Calculated properties

When Ge3C in #156 is calculated with GFN1-xTB (tight binding), the frequency of the lowest Γ-point optical mode (negative values denote imaginary frequencies) is 60.07 cm⁻¹.
We ran GGA-PBEsol on Cd2ZnSeTe2 in #156 and found that its frequency of the lowest Γ-point optical mode (negative values denote imaginary frequencies) is 19.63 cm⁻¹.
We ran GGA-PBEsol on ZrS2 in P21/c and found that its frequency of the lowest Γ-point optical mode (negative values denote imaginary frequencies) is 77.67 cm⁻¹.
When CoNiSi2 in #123 (-1.2% (100) biaxial strain) is calculated with GGA-PBEsol, the frequency of the lowest Γ-point optical mode (negative values denote imaginary frequencies) is 122.2 cm⁻¹.
We ran PET-OMAD-S (machine-learned potential) on ScInN2 in #129 and found that its frequency of the lowest Γ-point optical mode (negative values denote imaginary frequencies) is 112.0 cm⁻¹.
We ran PET-MAD-S 1.6+D3(BJ) (machine-learned potential) on Ga5Al2P2As5 in #160 and found that its frequency of the lowest Γ-point optical mode (negative values denote imaginary frequencies) is 37.04 cm⁻¹.
When Co4NiSi10 in #12 is calculated with GGA-PBE, the frequency of the lowest Γ-point optical mode (negative values denote imaginary frequencies) is 124.3 cm⁻¹.
We ran GGA-PBEsol on AlInN2 in R-3m and found that its frequency of the lowest Γ-point optical mode (negative values denote imaginary frequencies) is 184.3 cm⁻¹, its direction-averaged optical dielectric constant is 7.355, its long-wavelength index of refraction (isotropic average) is 2.712 and its birefringence n∥ − n⊥ relative to the optic axis is 0.128.
When Ga2CS in P3m1 is calculated with LDA, the frequency of the lowest Γ-point optical mode (negative values denote imaginary frequencies) is 98.62 cm⁻¹.
We ran GGA-PBE on magnesium metavanadate in #12 (under 2.5 GPa) and found that its frequency of the lowest Γ-point optical mode (negative values denote imaginary frequencies) is 107.7 cm⁻¹, its direction-averaged optical dielectric constant is 4.196 and its long-wavelength index of refraction (isotropic average) is 2.049.
When WGeO4 in #123 is calculated with LDA, the frequency of the lowest Γ-point optical mode (negative values denote imaginary frequencies) is 139.2 cm⁻¹.
We ran r²SCAN on Rb2CaH4 in #139 (-2% (110) biaxial strain) and found that its frequency of the lowest Γ-point optical mode (negative values denote imaginary frequencies) is 57.70 cm⁻¹.
When Zr2O3S in Pmm2 is calculated with SevenNet-0+D3(BJ) (machine-learned potential) (remark: doubtful: it relaxed to a cell whose proportions differ from the given one's by over 8%), the frequency of the lowest Γ-point optical mode (negative values denote imaginary frequencies) is 43.36 cm⁻¹.
We ran GGA-PBE on titanium orthosilicate in #216 (under 5 GPa) and found that its frequency of the lowest Γ-point optical mode (negative values denote imaginary frequencies) is -124.2 cm⁻¹.
We ran PBE+D3(BJ) on MgCdPI in #156 and found that its frequency of the lowest Γ-point optical mode (negative values denote imaginary frequencies) is 32.95 cm⁻¹.
We ran GGA-PBE on SnSi2O6 in C2 (on the lattice of GeSi2O6) and found that its frequency of the lowest Γ-point optical mode (negative values denote imaginary frequencies) is 118.7 cm⁻¹, its direction-averaged optical dielectric constant is 2.887 and its long-wavelength index of refraction (isotropic average) is 1.699.
We ran PET-OMat-S (machine-learned potential) on Fe4Co3Pd in Cmmm and found that its frequency of the lowest Γ-point optical mode (negative values denote imaginary frequencies) is 77.01 cm⁻¹.
When WSi2O6 in #21 is calculated with GGA-PBEsol, the frequency of the lowest Γ-point optical mode (negative values denote imaginary frequencies) is 60.34 cm⁻¹.
When 1T-tantalum(IV) selenide (-3% (0001) biaxial strain) is calculated with PBE+D3(BJ), the frequency of the lowest Γ-point optical mode (negative values denote imaginary frequencies) is 157.3 cm⁻¹.
We ran r²SCAN on InAl2As3 in #156 (uniaxially strained by +2.4% along [0001]) and found that its frequency of the lowest Γ-point optical mode (negative values denote imaginary frequencies) is 52.96 cm⁻¹.
When Li3BaGaTe4 in #215 is calculated with GGA-PBEsol, the frequency of the lowest Γ-point optical mode (negative values denote imaginary frequencies) is 42.47 cm⁻¹.
We ran MACE-MPA-0+D3(BJ) (machine-learned potential) on HfSi5N8 in #166 and found that its frequency of the lowest Γ-point optical mode (negative values denote imaginary frequencies) is 120.9 cm⁻¹.
When WMoS2Se2 in #6 is calculated with PBE+D3(BJ), the frequency of the lowest Γ-point optical mode (negative values denote imaginary frequencies) is 123.1 cm⁻¹, the direction-averaged optical dielectric constant is 13.27 and the long-wavelength index of refraction (isotropic average) is 3.643.
We ran LDA on titania in #137 (under 8 GPa) and found that its frequency of the lowest Γ-point optical mode (negative values denote imaginary frequencies) is -106.8 cm⁻¹.